Simulation summary

compound & case & theory & remark & result \\
\hline
α-cristobalite SiO2(101) with 4.9 single silanols per nm² & etch step (*O)2SiF2 + HCl(g) + H2O(g) → (*O)SiClF2 + *OH + H2O(g) (HCl breaking the Si-O back bond, with H2O as the proton's relay; once the site has reacted with 1 HF), 1.63 nm² cell & RPBE//r2SCAN+rVV10 & r2SCAN+rVV10 missed its lab check on barriers; a higher saddle may lie on the way; the saddle covers only a later part of the step; the saddle covers only part of the step & ΔE‡ relative to the adsorbed state 1.24 eV \\
Ge(111) surface with each topmost Ge atom bonded to one H atom & etch step (*Ge)2GeH2 → the surface without it + GeH2(g) (GeH2 leaving; once the site has reacted with 1 H2), simulation cell of 1.25 nm² & HSE06-D3(BJ)//r2SCAN+rVV10 & r2SCAN+rVV10 missed its lab check on barriers; a lower path may exist; includes the relief of any strain from the step before; no saddle was found & E$_a$ 3.63 eV \\
otherwise uncovered (10-10) surface of AlN & reaction SiH4(g) + NH2* → NH(SiH3)* + H2(g) (exchange with a surface group; the two bonds swap partners) at a surface Al atom, adjacent N-H group, surface supercell of 1.23 nm² & ωB97M-V//r2SCAN+rVV10 & not checked against measurements; other bonds change too & transition-state energy relative to the adsorbed state 1.72 eV; E$_{TS}$ relative to separated reactants 1.11 eV; reverse barrier from the adsorbed products 2.22 eV \\
otherwise clean GaN(10-10), strained by −1.5% in its plane & reaction CH3* + H* → CH4(g) (recombinative desorption) at two bonded surface atoms (Ga-CH3 and N-H), 1.28 nm² cell & RPBE//r2SCAN+rVV10 & r2SCAN+rVV10 missed its lab check on barriers & E$_a$ 2.39 eV; reverse barrier from the adsorbed products 1.15 eV \\
OH-passivated Si(111) with one OH per outermost Si atom & etch step (*Si)3Si(OH) + HCl(g) → (*Si)3SiCl + H2O(g) (HCl replacing OH), simulation cell of 1.15 nm² & HSE06-D3(BJ)//r2SCAN+rVV10 with a CCSD(T) cluster correction & r2SCAN+rVV10 missed its lab check on barriers; a higher saddle may lie on the way; the saddle covers only a later part of the step & intrinsic activation barrier (referenced to the adsorbed reactants) 0.60 eV \\
H-terminated Si$_{0.5}$Ge$_{0.5}$(100)-(2×1) surface with one H per dimer atom & etch step (*Ge)2(*SiH)GeH + I(g) → (*Ge)2(*SiH)Ge• + HI(g) (I• taking H), surface area of 1.22 nm² per cell & rev-vdW-DF2//r2SCAN+rVV10 & r2SCAN+rVV10 missed its lab check on barriers; a barrierless path may exist; a lower path may exist; no saddle was found; one random arrangement of the alloy; semilocal DFT tends to lower or remove radicals' barriers & ΔE‡ relative to the adsorbed state 0.38 eV \\
amorphous Si$_2$N$_2$O with NH$_2$, OH and NH surface densities of 1.7, 3.4 and 3.4 nm⁻², respectively & etch step (*NH)(*O)SiF2 + HCl(g) → (*O)SiClF2···*NH2 (HCl adding across the Si-N back bond; once the site has reacted with 1 HF), at the Si initially coordinated to two F (1.58, 1.60 Å), one O (1.62 Å) and one N (1.68 Å), 1.18 nm² surface cell & HSE06-D3(BJ)//r2SCAN+rVV10 & r2SCAN+rVV10 missed its lab check on barriers; a higher saddle may lie on the way; a proton is already shared or passed in the adsorbed state; its edge-sharing tetrahedra may be unusually reactive; one patch of a glass that a learned potential made; one site of one small amorphous model; other bonds change too; the saddle covers only a later part of the step; the surface is metastable, as it has a lower form & intrinsic activation barrier (referenced to the adsorbed reactants) 0.79 eV \\
(100) HfF$_4$ surface & ligand transfer F* + Sn(acac)2 → acac* + SnF(acac), which hands acac to a top Hf atom (originally bonded to 6 F), surface area of 1.52 nm² per cell & RPBE//r2SCAN+rVV10 & r2SCAN+rVV10 missed its lab check on barriers; a lower path may exist; no saddle was found & ΔE‡ relative to the adsorbed state -0.76 eV \\